First-principles data

| Crystal | Symmetry | Method | Remark | Net magnetic moment [μB/atom] |
|---|---|---|---|---|
| TaTiN2 | P4/mmm, tetragonal | DFT-r2SCAN | - | 0.00 |
| CuTbGe | P63mc, hexagonal | DFT-r2SCAN | 4f moments left out | 0.00 |
| Cd2Cs2S3 | C2/m, monoclinic | HSE06+D3 | - | 0.00 |
| CsCl-type ZnY | - | r²SCAN+rVV10 | - | 0.00 |
| Fe4CoAl5 | P4/mmm | DFT-r2SCAN | - | 0.00 |
| PtZn24Ca7O32 | P1, triclinic | B3LYP | - | 0.00 |
| RhPt31S32 | Immm, orthorhombic | DFT-r2SCAN | - | 0.00 |
| zeta-Nb4C3 | - | DFT-r2SCAN | - | 0.00 |
| TaAc2LiO6 | P21/c, monoclinic | DFT-r2SCAN | - | 0.00 |
| Li2Ga2TeSe3 | C2 | DFT-r2SCAN | - | 0.00 |
| Au4La3Li4 | Immm, orthorhombic | DFT-r2SCAN | - | 0.00 |
| Lu3SbO7 | Cmcm, orthorhombic | DFT-r2SCAN | - | 0.00 |
| WLa2SrO7 | P21/c, monoclinic | r²SCAN+rVV10 | - | 0.00 |
| Mn6AlSi | C2/m | DFT-r2SCAN | the magnetic order is undecided | 0.00 |
| HfBeTe | P4/nmm, tetragonal | DFT-r2SCAN | - | 0.00 |
| ErAgGe | P-62m | DFT-r2SCAN | 4f moments left out | 0.00 |
| Mg26PbSe27 | Fm-3m, cubic | r²SCANh | - | 0.00 |
| HfBaN2 | P4/nmm, tetragonal | r²SCANh | - | 0.00 |
| Au2Ag2Pd | P-1, triclinic | DFT-r2SCAN | - | 0.00 |
| Be2GeSiP4 | I-4, tetragonal | r²SCANh | - | 0.00 |
| Tl3S4 | R-3m, rhombohedral | r²SCAN+rVV10 | - | 0.00 |
| Sn2GeSi | I-42d | r²SCAN+rVV10 | - | 0.00 |
| MoTiN2 | Pmmn, orthorhombic | DFT-r2SCAN | - | 0.00 |
| Ta3YC4 | Cmmm, orthorhombic | DFT-r2SCAN | - | 0.00 |
| PdBaGe2 | Pmmn, orthorhombic | r²SCAN+rVV10 | - | 0.00 |
| Mo2GaLiO8 | P-1, triclinic | r²SCAN+rVV10 | - | 0.00 |
| Ca5MnO6 | C2/m | r²SCANh | - | 0.00 |
| MoCaBaF7 | P21/c, monoclinic | r²SCAN+U | the magnetic order is undecided | 0.30 |
| NbHfN3 | Pnma, orthorhombic | DFT-HSE06 | - | 0.00 |
| Sc2CaO4 | Fd-3m, cubic | DFT-HSE06 | - | 0.00 |
| Sr3OTe2 | C2/c, monoclinic | DFT-r2SCAN | - | 0.00 |
| W3Ta | Immm, orthorhombic | DFT-r2SCAN | - | 0.00 |